crystal & space group & case & theory & remark & result & measured \\
\hline
CdGa2O4 & R-3m, No. 166 & - & hybrid DFT (HSE06) & - & complexity factor of the electrons in HSE06 1; electron mass in HSE06, in the lightest direction 0.25 mₑ; electron mass in HSE06, in the heaviest direction 0.27 mₑ; least vertical distance from the electrons' band to the next, near its edge, in HSE06 2.95 eV; assured complexity factor of the electrons in HSE06 1; assured density-of-states mass of the electrons in HSE06 0.26 mₑ & - \\
LaY2In3O9 & P6_3cm, No. 185 & - & DFT (r2SCAN) & - & formation energy -2.8 eV/atom & - \\
Mn2As & P-43m, No. 215 & - & DFT (r2SCAN) & - & magnetic moment 0.3 μB/atom & - \\
Cs2NiAlMo4O16 & P-1, No. 2 & - & r2SCAN+U & - & volume 17 Å³/atom & - \\
CaFe2Pt & Cmcm & - & DFT (r2SCAN) & - & largest atomic moment 3.05 μB; magnetisation 0.00 T; size of the spin polarisation at Fermi level 0.00 %; lead of parallel spins over the best other order -5 meV per magnetic atom & - \\
Na3Er4CuPd24O32 & Imm2, No. 44 & - & DFT (r2SCAN) & - & density 8.46 g/cm³; energy above competing phases 23 meV/atom & - \\
Li5Zn2N3 & R-3m, No. 166 & gap: HSE06, wavelength: 589, thickness: 500 & r2SCAN with independent particles and HSE06's gap & - & spread of the onset of absorption between polarisations 0.66 eV; absorption coefficient at 589 nm 3.92 per μm; limiting solar efficiency of a film 500 nm thick 18.3 %; electronic permittivity by independent particles 5.61 & - \\
Sr2Ca3C3P2 & Pnma, No. 62 & - & DFT (r2SCAN) & - & volume 20 Å³/atom & - \\
Ti4Al3Si5 (100) surface & Amm2, No. 38 & - & DFT (r2SCAN) & - & surface energy 1.8 J/m2 & - \\
Mn2Rh3AgIn2 & Pmmn, No. 59 & - & DFT (r2SCAN) & - & magnetic moment 1.1 μB/atom & - \\
TiWFe2Os2Al2 (103) surface & I-42d, No. 122 & spin polarisation off & DFT (r2SCAN) & - & surface energy 3.4 J/m2 & - \\
SrO & P6_3/mmc, No. 194 & substitutional nitrogen impurity at the oxygen site (NO) & r2SCAN, against HSE06's band edges & - & defect's donor level, below the conduction-band bottom 2.98 eV; defect's acceptor level, above the valence-band top 2.57 eV; depth of N's deepest level 1.43 eV & - \\
Au & Fm-3m, No. 225 & - & DFT (r2SCAN) & - & bulk modulus 154 GPa & bulk modulus = 171 GPa (isothermal) \\
GeSi4H2 & P3m1 & - & r2SCAN+D4 & - & theoretical band gap 0.7 eV & - \\
TaTe2 & Cmc2_1, No. 36 & - & optB86b-vdW & - & formation energy -0.3 eV/atom & - \\
Rb12HgU5Br36 & P-1, No. 2 & - & r2SCAN+U & - & volume 38 Å³/atom & - \\
ScTe2 (0001) surface & P-3m1, No. 164 & - & DFT (LDA) & - & surface energy 0.2 J/m2 & - \\
TlSr16Bi8Sc6RhO48 & P-1 & (11-1) surface & DFT (r2SCAN) & - & surface energy 1.2 J/m2 & - \\
Ti2TaN3 & P6_3/mmc, No. 194 & - & DFT (r2SCAN) & - & density 8.93 g/cm³; energy above competing phases 11 meV/atom; cohesive energy 7.02 eV/atom; states at Fermi level 0.28 per eV per atom & - \\
PrAlO3 & I4/mcm & - & hybrid DFT (HSE06) & 4f levels left out & theoretical band gap 4.6 eV & - \\
Ni6IrIn & Fm-3m & - & DFT (r2SCAN) & - & formation energy 0.0 eV/atom & - \\
TmCuZn2O4 & P-3m1 & - & DFT (r2SCAN) & 4f moments left out & magnetic moment 0.0 μB/atom & - \\
Na2Li7Sb3 & P-3m1 & - & optB86b-vdW & - & magnetic moment 0.0 μB/atom & - \\
Hf2Zr2TiC3N2 & C2/m & - & DFT (r2SCAN) & - & volume 12 Å³/atom & - \\